Simulation summary

Calculations on Al(CH₃)₃(ads) → Al(CH₃)₂(ads) + CH₃(ads) on mixed-terminated (Al/Ru) RuAl(110) with harmonic transition-state theory on optB88-vdW//rev-vdW-DF2 (remark: the same calculation in rev-vdW-DF2 missed its lab check on barriers; further bonds break past the saddle) yield a decadic logarithm of the forward rate coefficient in s⁻¹ at 200 °C of 11.2, a decadic logarithm of the forward rate coefficient in s⁻¹ at 300 °C of 11.4, a decadic logarithm of the forward rate coefficient in s⁻¹ at 400 °C of 11.5, a base-10 logarithm of the per-site reverse rate constant in s⁻¹ at 300 °C and unit coverages of 8.4 and a log10 of the reaction probability per incident gas molecule at 300 °C of 0.0. With harmonic transition-state theory on RPBE//rev-vdW-DF2, we obtain for the reaction cyclo[CCHCHCHCHCH]* + O* → cyclo[CCCHCHCHCH]* + OH* on Rh(100) a base-10 logarithm of the per-site forward rate constant in s⁻¹ at 200 °C and unit coverages of 4.0, a base-10 logarithm of the per-site forward rate constant in s⁻¹ at 300 °C and unit coverages of 5.5, a base-10 logarithm of the per-site forward rate constant in s⁻¹ at 400 °C and unit coverages of 6.6 and a base-10 logarithm of the per-site reverse rate constant in s⁻¹ at 300 °C and unit coverages of 2.6. With harmonic transition-state theory on RPBE//rev-vdW-DF2, we obtain for (CH₃)₂NNH₂* dissociation into N(CH₃)₂* and NH₂* on Ir(111) with 2.9 preadsorbed PF₃ per nm² (1.03 nm² cell) (remark: may be too fast, as any rise to the separated fragments isn't counted) a decadic logarithm of the forward rate coefficient in s⁻¹ at 200 °C of 11.2, a decadic logarithm of the forward rate coefficient in s⁻¹ at 300 °C of 11.6 and a decadic logarithm of the forward rate coefficient in s⁻¹ at 400 °C of 11.8. With harmonic transition-state theory on rev-vdW-DF2, we obtain for Mo(CH₂CHCH₂)₄* dissociation into Mo(CH₂CHCH₂)₃* and CH₂CHCH₂* on Mo(110) with 9.1 preadsorbed NH per nm² (1.75 nm² cell) (remark: this method missed its lab check on clean surfaces' barriers; the layer rearranges into a higher form than its reference, and a lower one may exist; the layer has a lower arrangement that the search missed; may be too fast, as any rise to the separated fragments isn't counted) a decadic logarithm of the forward rate coefficient in s⁻¹ at 200 °C of 6.7, a decadic logarithm of the forward rate coefficient in s⁻¹ at 300 °C of 7.9 and a decadic logarithm of the forward rate coefficient in s⁻¹ at 400 °C of 8.8. Calculations on the reaction RuCp2* → Ru(Cp)* + (Cp)* on Ru(10-15) precovered with 1.8 (Cp) per nm² (1.69 nm² cell) with harmonic transition-state theory on RPBE//rev-vdW-DF2 (remark: an adsorbate's ring lies on the surface, and has nearly left its metal; may be too fast, as any rise to the separated fragments isn't counted; the reactant is unbound in this method, so this means little) yield a decadic logarithm of the forward rate coefficient in s⁻¹ at 200 °C of 11.9, a decadic logarithm of the forward rate coefficient in s⁻¹ at 300 °C of 12.2 and a decadic logarithm of the forward rate coefficient in s⁻¹ at 400 °C of 12.4. With harmonic transition-state theory on RPBE//rev-vdW-DF2, we obtain for the reaction Ni(Me-amd)2* → Ni(CH3NC(CH3)NCH2)(Me-amd)* + H* on Al-terminated Ni2Al3(10-11) (Me-amd: N,N'-dimethylacetamidinate) (remark: the barrier may be too low, as DFT didn't follow the whole path) a decadic logarithm of the forward rate coefficient in s⁻¹ at 200 °C of 0.7, a decadic logarithm of the forward rate coefficient in s⁻¹ at 300 °C of 2.9, a decadic logarithm of the forward rate coefficient in s⁻¹ at 400 °C of 4.5, a base-10 logarithm of the per-site reverse rate constant in s⁻¹ at 300 °C and unit coverages of -2.0 and a log10 of the reaction probability per incident gas molecule at 300 °C of 0.0. With harmonic transition-state theory on rev-vdW-DF2, we obtain for the reaction Ni(dmap)2* → Ni(CH3N(CH3)CH2C(CH3)O)(dmap)* + H* on Ni/Si-terminated NiSi(111) precovered with 7.8 Ni per nm² (1.54 nm² cell, dmap: 1-dimethylamino-2-propoxide) (remark: this method missed its lab check on clean surfaces' barriers; the barrier may be too high, as the path starts above the reactants' lowest state; may be too fast, as any rise to the separated fragments isn't counted) a decadic logarithm of the forward rate coefficient in s⁻¹ at 200 °C of 1.6, a decadic logarithm of the forward rate coefficient in s⁻¹ at 300 °C of 3.6, a decadic logarithm of the forward rate coefficient in s⁻¹ at 400 °C of 5.1 and a log10 of the reaction probability per incident gas molecule at 300 °C of 0.0. With harmonic transition-state theory on rev-vdW-DF2, we obtain for SiCl₄* → SiCl₃* + Cl* over Ni-terminated δ-Ni₂Si(100) (axes b < a < c) in the presence of 15.3 Si per nm² (1.05 nm² cell) (remark: this method missed its lab check on clean surfaces' barriers) a decadic logarithm of the forward rate coefficient in s⁻¹ at 200 °C of 5.0, a decadic logarithm of the forward rate coefficient in s⁻¹ at 300 °C of 6.3, a decadic logarithm of the forward rate coefficient in s⁻¹ at 400 °C of 7.2, a base-10 logarithm of the per-site reverse rate constant in s⁻¹ at 300 °C and unit coverages of -1.4 and a log10 of the reaction probability per incident gas molecule at 300 °C of -5.7. With harmonic transition-state theory on rev-vdW-DF2, we obtain for the reaction Si3H8* → SiH3SiH2SiH2* + H* on Si-terminated Mo3Si(110) precovered with 3.7 PF3 per nm² (1.35 nm² cell) (remark: this method missed its lab check on clean surfaces' barriers; the layer rearranges into a higher form than its reference, and a lower one may exist) a decadic logarithm of the forward rate coefficient in s⁻¹ at 200 °C of 12.3, a decadic logarithm of the forward rate coefficient in s⁻¹ at 300 °C of 12.5, a decadic logarithm of the forward rate coefficient in s⁻¹ at 400 °C of 12.6, a base-10 logarithm of the per-site reverse rate constant in s⁻¹ at 300 °C and unit coverages of 9.2 and a decadic logarithm of the reactive sticking coefficient at 300 °C in the absence of blocking by the layer of 0.0. Calculations on the reaction SiH₃SiH₂SiH₂* → SiH₂SiH₂* + SiH₃* on Mo/Si-terminated tetragonal MoSi₂(110) with harmonic transition-state theory on optB88-vdW//rev-vdW-DF2 (remark: the same calculation in rev-vdW-DF2 missed its lab check on barriers; a bond is so stretched that an adsorbate may be little more than its pieces) yield a decadic logarithm of the forward rate coefficient in s⁻¹ at 200 °C of 8.8, a decadic logarithm of the forward rate coefficient in s⁻¹ at 300 °C of 9.5 and a decadic logarithm of the forward rate coefficient in s⁻¹ at 400 °C of 10.0. Calculations on the reaction Ni(CH2CHCH2)(Cp)* → Ni(CH2CHCH2)* + (Cp)* on Al/Ni-terminated NiAl(110) precovered with 12.8 Al per nm² (0.94 nm² cell) with harmonic transition-state theory on optB88-vdW//rev-vdW-DF2 (remark: the same calculation in rev-vdW-DF2 missed its lab check on clean surfaces' barriers; the surface itself rearranges; the barrier may be far too high, as the path may not begin at the reactant's lowest pose; the saddle has no imaginary mode on a rigid slab; DFT didn't follow the whole path) yield a decadic logarithm of the forward rate coefficient in s⁻¹ at 200 °C of 0.2, a decadic logarithm of the forward rate coefficient in s⁻¹ at 300 °C of 2.2, a decadic logarithm of the forward rate coefficient in s⁻¹ at 400 °C of 3.7 and a base-10 logarithm of the per-site reverse rate constant in s⁻¹ at 300 °C and unit coverages of -7.6. With harmonic transition-state theory on rev-vdW-DF2, we obtain for AlCl₂* + CuI* → AlCl₂I* + Cu* on Al/Cu-terminated θ-CuAl₂(101) (remark: this method missed its lab check on barriers; the saddle is only one stage's, and another may be higher; DFT didn't follow the whole path) a base-10 logarithm of the per-site forward rate constant in s⁻¹ at 200 °C and unit coverages of 9.8, a base-10 logarithm of the per-site forward rate constant in s⁻¹ at 300 °C and unit coverages of 10.1, a base-10 logarithm of the per-site forward rate constant in s⁻¹ at 400 °C and unit coverages of 10.4 and a base-10 logarithm of the per-site reverse rate constant in s⁻¹ at 300 °C and unit coverages of 10.8. Calculations on AlH₂Br* → AlH₂* + Br* on the Al-terminated D0₂₃ ZrAl₃(110) surface with harmonic transition-state theory on optB88-vdW//rev-vdW-DF2 (remark: the same calculation in rev-vdW-DF2 missed its lab check on barriers) yield a decadic logarithm of the forward rate coefficient in s⁻¹ at 200 °C of 10.4, a decadic logarithm of the forward rate coefficient in s⁻¹ at 300 °C of 10.8, a decadic logarithm of the forward rate coefficient in s⁻¹ at 400 °C of 11.1, a base-10 logarithm of the per-site reverse rate constant in s⁻¹ at 300 °C and unit coverages of 11.1 and a log10 of the reaction probability per incident gas molecule at 300 °C of 0.0. With harmonic transition-state theory on RPBE//rev-vdW-DF2, we obtain for the reaction Ta((CH3)3CN)* → Ta* + (CH3)3CN* on Al-terminated Al3Ta(110) precovered with 17.2 Al per nm² (1.4 nm² cell) (remark: the surface itself rearranges; the layer rearranges into a higher form than its reference, and a lower one may exist; an adsorbed state may be short-lived; the barrier may be far too high, as the path may not begin at the reactant's lowest pose; a lower path, on which other bonds change too, may exist; only an estimate, as no saddle converged) a decadic logarithm of the forward rate coefficient in s⁻¹ at 200 °C of -8.7, a decadic logarithm of the forward rate coefficient in s⁻¹ at 300 °C of -4.8 and a decadic logarithm of the forward rate coefficient in s⁻¹ at 400 °C of -2.0.